Calculated properties

r2SCAN predicts that ordered Sc2As0.5Sb0.5Bi (P2/m, monoclinic) has a lowest zone-centre optic mode frequency (negative when imaginary) of 65.11 cm⁻¹. r2SCAN gives InFeB2O6 (R-3) (+1% uniaxial strain along [11-20]) (remark: not the ground state) a lowest zone-centre optic mode frequency (negative when imaginary) of 178.2 cm⁻¹. HSE06 predicts that Rh1 Sb1 (P6_3/mmc, hexagonal) has a lowest zone-centre optic mode frequency (negative when imaginary) of 107.1 cm⁻¹. r2SCAN+D4 predicts that Cs2SrCdCl6 (Fm-3m) has a lowest zone-centre optic mode frequency (negative when imaginary) of -26.87 cm⁻¹, a ⟨ε∞⟩ of 2.742, a polarization-averaged long-wavelength refractive index of 1.656 and a Δn (ne − no) of 0.000.